{"compound": "tetrataenite (FeNi)", "method": "r2SCAN", "shear modulus [GPa]": 83, "Young's modulus [GPa]": 219}
{"compound": "GdZnSi", "space_group": "P6_3/mmc", "method": "r2SCAN", "shear modulus [GPa]": 64.5, "Young's modulus [GPa]": 156}
{"compound": "HfPt", "space_group": "Pnma", "method": "r2SCAN", "shear modulus [GPa]": 58, "Young's modulus [GPa]": 158}
{"compound": "Y3Ni2RuGa3", "space_group": "P-62m", "method": "r2SCAN", "shear modulus [GPa]": 36, "Young's modulus [GPa]": 97}
{"compound": "Tl2BaTe2", "space_group": "R-3m", "method": "r²SCAN+rVV10", "shear modulus [GPa]": 14, "Young's modulus [GPa]": 35}
{"compound": "ordered W0.5Mo0.5O3", "space_group": "Pc", "method": "r²SCAN+U", "shear modulus [GPa]": 41.7, "Young's modulus [GPa]": 95}
{"compound": "CsNaSnO3", "space_group": "Cmcm", "method": "r2SCAN", "shear modulus [GPa]": 20, "Young's modulus [GPa]": 55}
{"compound": "ScAuSi", "space_group": "F-43m", "method": "r²SCAN+rVV10", "shear modulus [GPa]": 53, "Young's modulus [GPa]": 138}
{"compound": "ScHfW6N2", "space_group": "P4mm", "method": "r2SCAN", "shear modulus [GPa]": 133, "Young's modulus [GPa]": 344}
{"compound": "LiGdAu2P2", "space_group": "P-3m1", "method": "r2SCAN", "shear modulus [GPa]": 25, "Young's modulus [GPa]": 68}
{"compound": "VGa3", "space_group": "I4/mmm", "method": "PBE", "shear modulus [GPa]": 79, "Young's modulus [GPa]": 192}
{"compound": "Li2ZnGe", "space_group": "P6_3/mmc", "method": "r2SCAN", "shear modulus [GPa]": 42.1, "Young's modulus [GPa]": 97}
{"compound": "Tl2ZnBr4", "space_group": "P2_1", "method": "r²SCAN+rVV10", "shear modulus [GPa]": 5, "Young's modulus [GPa]": 15}
{"compound": "ordered K0.5Na0.5Po", "space_group": "P6_3/mmc", "method": "r²SCAN+rVV10", "shear modulus [GPa]": 4.1, "Young's modulus [GPa]": 11.3}
{"compound": "YAsTe", "space_group": "Pnma", "method": "r2SCAN", "shear modulus [GPa]": 46, "Young's modulus [GPa]": 112}
{"compound": "half-Heusler HfCoSb", "space_group": "F-43m", "experiment": "Young's modulus = 192 GPa (half-Heusler, polycrystal, PEM)", "method": "r2SCAN", "shear modulus [GPa]": 92, "Young's modulus [GPa]": 229}